DFT results

With HSE06 on r²SCAN geometries, we obtain for an O atom (bonded to 3 In and 1 Zn; 3.41 Å from the defect) at interstitial H (charge -1; as H on metal; nearest metals Zn at 1.6 Å, Zn at 1.9 Å, In at 2.9 Å, Zn at 3.0 Å and Zn at 3.0 Å) in amorphous indium zinc oxide with an atomic In:Zn ratio of 1:3 (remark: such values missed their lab check; a learned potential made the glass; usually not the lowest form at this charge) a nuclear quadrupole coupling constant C_Q of ¹⁷O of 4.46 MHz. Calculations on an O atom (of a hydroxyl; neighbours In at 2.17 Å (which has 6 O), In at 2.35 Å (6 O); H at 0.995 Å; 0.99 Å from the defect) at interstitial H (charge +1; as a hydroxyl; nearest metals In at 2.4 Å, In at 2.4 Å, In at 2.8 Å, In at 2.9 Å and In at 3.3 Å) in amorphous In2O3 with HSE06 on r²SCAN geometries (remark: such values missed their lab check; a learned potential made the glass) yield a nuclear quadrupole coupling constant C_Q of ¹⁷O of -4.17 MHz and an asymmetry ηQ of the quadrupole coupling tensor of 0.46. With DFT-r2SCAN, we obtain for an O atom (bonded to 3 In; to 4 In without the defect; 3.84 Å from the defect) at interstitial H (charge -1; as H on metal; nearest metals In at 1.7 Å, Ga at 2.9 Å, In at 2.9 Å, Ga at 3.4 Å and Ga at 3.5 Å) in amorphous InGaZnO4 of low density (5.53 g/cm³) (remark: such values missed their lab check; a learned potential made the glass; usually not the lowest form at this charge; includes a lasting rearrangement of the glass) a nuclear quadrupole coupling constant C_Q of ¹⁷O of 4.28 MHz and an asymmetry ηQ of the quadrupole coupling tensor of 0.11. With DFT-r2SCAN, we obtain for an O atom (bonded to 3 In; 3.11 Å from the defect) at an O vacancy (charge 0; the missing O was bonded to 3 In and 1 Zn; nearest metals Zn at 1.9 Å, In at 2.0 Å, In at 2.1 Å, In at 2.3 Å and In at 3.7 Å) in amorphous In-Ga-Zn-O (In:Ga:Zn = 4:1:1) (remark: such values missed their lab check; a learned potential made the glass; it may ionize in a larger cell) a nuclear quadrupole coupling constant C_Q of ¹⁷O of 4.84 MHz and an asymmetry ηQ of the quadrupole coupling tensor of 0.52. With LAK on r²SCAN geometries, we obtain for an O atom (bonded to 3 Ga; to 4 Ga without the defect; 2.36 Å from the defect) at an O vacancy holding one H (charge -1; as H on metal; the missing O was bonded to 3 Ga; nearest metals Ga at 1.3 Å, Ga at 2.0 Å, Ga at 2.4 Å, Ga at 3.0 Å and Ga at 3.5 Å) in amorphous gallium zinc oxide with an atomic Ga:Zn ratio of 5:1 (remark: such values missed their lab check; a learned potential made the glass; metals trap two of the electrons, and in HSE06 such forms are almost never as stable as charge +1) a nuclear quadrupole coupling constant C_Q of ¹⁷O of 4.45 MHz. With LAK on r²SCAN geometries, we obtain for an O atom (bonded to 2 In and 2 Zn; 3.28 Å from the defect) at an O vacancy holding two H (charge +2; as one H on metal and a hydroxyl; the missing O was bonded to 4 In and 1 Zn; nearest metals Zn at 2.0 Å, In at 2.3 Å, In at 2.6 Å, In at 2.7 Å and In at 2.8 Å) in amorphous indium zinc oxide with an atomic In:Zn ratio of 5:1 (remark: such values missed their lab check; a learned potential made the glass; the sign means little, as η is near 1) a nuclear quadrupole coupling constant C_Q of ¹⁷O of 1.65 MHz. Calculations on an O atom (bonded to 1 In and 2 Ga at 1.83 to 2.16 Å) in amorphous In-Ga-Zn-O (In:Ga:Zn = 2:3:1) (quenched structure 1, no defects) with r²SCAN with semicore states (remark: such values missed their lab check; a learned potential made the glass; the sign means little, as η is near 1) yield a nuclear quadrupole coupling constant C_Q of ¹⁷O of 3.72 MHz. Calculations on an O atom (bonded to 1 In and 2 Ga; 3.61 Å from the defect) at an O vacancy holding two H (charge +2; as one H on metal and a hydroxyl; the missing O was bonded to 3 Ga; nearest metals Ga at 1.8 Å, Ga at 2.4 Å, Ga at 2.8 Å, Ga at 2.9 Å and Ga at 3.1 Å) in amorphous In-Ga-Zn-O (In:Ga:Zn = 1:4:1) with DFT-r2SCAN (remark: such values missed their lab check; a learned potential made the glass) yield a nuclear quadrupole coupling constant C_Q of ¹⁷O of 4.12 MHz and an asymmetry ηQ of the quadrupole coupling tensor of 0.45. With LAK on r²SCAN geometries, we obtain for an O atom (bonded to 1 In and 3 Zn; 3.31 Å from the defect) at an O vacancy (charge +2; the missing O was bonded to 3 In; nearest metals In at 2.2 Å, In at 2.9 Å, In at 3.0 Å, Zn at 3.1 Å and Ga at 3.6 Å) in amorphous In-Ga-Zn-O (In:Ga:Zn = 2:1:2) (remark: such values missed their lab check; a learned potential made the glass) a nuclear quadrupole coupling constant C_Q of ¹⁷O of -4.03 MHz. With DFT-r2SCAN, we obtain for an O atom (bonded to 2 In and 2 Zn; 2.62 Å from the defect) at an O vacancy holding one H (charge +1; as H on metal; the missing O was bonded to 1 In, 1 Ga and 2 Zn; nearest metals In at 1.9 Å, Zn at 2.0 Å, Zn at 2.1 Å, Ga at 2.2 Å and Ga at 3.6 Å) in amorphous In-Ga-Zn-O (In:Ga:Zn = 2:1:1) (remark: such values missed their lab check; a learned potential made the glass) a nuclear quadrupole coupling constant C_Q of ¹⁷O of -2.38 MHz and an asymmetry ηQ of the quadrupole coupling tensor of 0.60. With HSE06 on r²SCAN geometries, we obtain for an O atom (bonded to 2 In and 1 Zn; 2.74 Å from the defect) at interstitial H (charge -1; as H on metal; nearest metals Zn at 1.7 Å, In at 1.8 Å, Zn at 2.7 Å, Zn at 2.8 Å and Zn at 2.8 Å) in amorphous indium zinc oxide with an atomic In:Zn ratio of 1:1 (remark: such values missed their lab check; a learned potential made the glass; usually not the lowest form at this charge) a nuclear quadrupole coupling constant C_Q of ¹⁷O of 4.35 MHz. With LAK on r²SCAN geometries, we obtain for an O atom (bonded to 4 In at 2.11 to 2.32 Å) in amorphous In-Ga-Zn-O (In:Ga:Zn = 5:1:6) (quenched structure 1, no defects) (remark: such values missed their lab check; a learned potential made the glass) a nuclear quadrupole coupling constant C_Q of ¹⁷O of -2.42 MHz. With HSE06 on r²SCAN geometries, we obtain for an O atom (bonded to 2 In and 1 Ga; 2.67 Å from the defect) at interstitial H (charge -1; as H on metal; nearest metals Ga at 1.6 Å, Zn at 2.0 Å, In at 2.7 Å, Zn at 3.0 Å and Zn at 3.3 Å) in amorphous In-Ga-Zn oxide (In:Ga:Zn = 4:2:3) (remark: such values missed their lab check; a learned potential made the glass; usually not the lowest form at this charge) a nuclear quadrupole coupling constant C_Q of ¹⁷O of 5.48 MHz. With HSE06 on r²SCAN geometries, we obtain for an O atom (of a hydroxyl; neighbours Ga at 2.05 Å (which has 6 O), In at 2.26 Å (5 O), In at 2.54 Å (5 O); H at 0.984 Å; 0.98 Å from the defect) at interstitial H (charge +1; as a hydroxyl; nearest metals Ga at 2.4 Å, In at 2.6 Å, Zn at 2.6 Å, Ga at 2.8 Å and In at 3.1 Å) in amorphous In-Ga-Zn-O (In:Ga:Zn = 3:2:1) (remark: such values missed their lab check; a learned potential made the glass) a nuclear quadrupole coupling constant C_Q of ¹⁷O of -5.19 MHz and an asymmetry ηQ of the quadrupole coupling tensor of 0.59. Calculations on an O atom (bonded to 1 In, 1 Ga and 1 Zn; 3.21 Å from the defect) at interstitial H (charge -1; as H on metal; nearest metals In at 1.8 Å, In at 1.9 Å, Zn at 2.2 Å, Zn at 2.9 Å and Zn at 3.2 Å) in amorphous In-Ga-Zn-O (In:Ga:Zn = 1:1:2) with HSE06 on r²SCAN geometries (remark: such values missed their lab check; a learned potential made the glass; usually not the lowest form at this charge; includes a lasting rearrangement of the glass) yield a nuclear quadrupole coupling constant C_Q of ¹⁷O of -3.67 MHz. With DFT-r2SCAN, we obtain for an O atom (bonded to 1 In, 1 Ga and 2 Zn; 2.63 Å from the defect) at interstitial H (charge -1; as H on metal; nearest metals Zn at 1.6 Å, In at 2.2 Å, Ga at 2.2 Å, Ga at 3.3 Å and Zn at 3.6 Å) in amorphous In-Ga-Zn-O (In:Ga:Zn = 1:2:1) (remark: such values missed their lab check; a learned potential made the glass; usually not the lowest form at this charge; includes a lasting rearrangement of the glass) a nuclear quadrupole coupling constant C_Q of ¹⁷O of -2.82 MHz and an asymmetry ηQ of the quadrupole coupling tensor of 0.50. With LAK on r²SCAN geometries, we obtain for an O atom (bonded to 1 In and 2 Zn; to 2 In and 2 Zn without the defect; 2.87 Å from the defect) at interstitial H (charge -1; as H on metal; nearest metals Zn at 1.7 Å, Ga at 1.7 Å, Zn at 2.8 Å, Zn at 2.9 Å and Ga at 3.1 Å) in amorphous In-Ga-Zn-O (In:Ga:Zn = 5:1:3) (remark: such values missed their lab check; a learned potential made the glass; usually not the lowest form at this charge; includes a lasting rearrangement of the glass) a nuclear quadrupole coupling constant C_Q of ¹⁷O of 3.89 MHz. With HSE06 on r²SCAN geometries, we obtain for an O atom (bonded to 3 In and 1 Zn; 3.07 Å from the defect) (the highest in coupling of 3 such) at interstitial H (charge -1; as a hydroxyl; nearest metals Zn at 2.3 Å, Zn at 2.5 Å, In at 2.6 Å, In at 2.6 Å and In at 2.9 Å) in amorphous In-Ga-Zn-O (In:Ga:Zn = 3:1:2) (remark: such values missed their lab check; a learned potential made the glass; it may ionize in a larger cell; metals trap two of the electrons, and in HSE06 such forms are almost never as stable as charge +1) a nuclear quadrupole coupling constant C_Q of ¹⁷O of 4.35 MHz. Calculations on an O atom (bonded to 3 In and 1 Ga; 3.58 Å from the defect) at interstitial H (charge -1; as H on metal; nearest metals In at 1.8 Å, In at 1.9 Å, Ga at 3.1 Å, In at 3.2 Å and In at 3.4 Å) in amorphous In-Ga oxide (In:Ga = 3:1) with HSE06 on r²SCAN geometries (remark: such values missed their lab check; a learned potential made the glass; usually not the lowest form at this charge; includes a lasting rearrangement of the glass) yield a nuclear quadrupole coupling constant C_Q of ¹⁷O of -2.75 MHz. Calculations on an O atom (bonded to 2 In and 1 Ga; 3.94 Å from the defect) at an O vacancy (charge 0; the missing O was bonded to 3 In; nearest metals In at 1.7 Å, In at 2.1 Å, In at 2.1 Å, In at 3.1 Å and In at 3.6 Å) in amorphous In-Ga-Zn oxide (In:Ga:Zn = 10:1:1) with HSE06 on r²SCAN geometries (remark: such values missed their lab check; a learned potential made the glass) yield a nuclear quadrupole coupling constant C_Q of ¹⁷O of 4.84 MHz. Calculations on an O atom (bonded to 2 In and 2 Zn; 2.70 Å from the defect) at an O vacancy holding one H (charge +1; as H on metal; the missing O was bonded to 4 In; nearest metals In at 1.9 Å, In at 2.2 Å, In at 2.5 Å, Zn at 2.9 Å and In at 2.9 Å) in amorphous indium zinc oxide with an atomic In:Zn ratio of 1:2 with DFT-r2SCAN (remark: such values missed their lab check; a learned potential made the glass) yield a nuclear quadrupole coupling constant C_Q of ¹⁷O of -1.04 MHz and an asymmetry ηQ of the quadrupole coupling tensor of 0.78. Calculations on an O atom (bonded to 2 In, 1 Ga and 1 Zn at 2.04 to 2.15 Å) in amorphous In-Ga-Zn-O (In:Ga:Zn = 2:2:1) (quenched structure 1, no defects) with LAK on r²SCAN geometries (remark: such values missed their lab check; a learned potential made the glass; the sign means little, as η is near 1) yield a nuclear quadrupole coupling constant C_Q of ¹⁷O of 3.02 MHz. With DFT-r2SCAN, we obtain for an O atom (bonded to 2 In and 1 Ga; 1.99 Å from the defect) at an O vacancy (charge +2; the missing O was bonded to 4 In; nearest metals In at 2.0 Å, In at 2.2 Å, In at 2.5 Å, Ga at 3.2 Å and In at 3.5 Å) in amorphous indium gallium oxide with an atomic In:Ga ratio of 1:2 (remark: such values missed their lab check; a learned potential made the glass; includes a lasting rearrangement of the glass) a nuclear quadrupole coupling constant C_Q of ¹⁷O of 4.76 MHz and an asymmetry ηQ of the quadrupole coupling tensor of 0.24.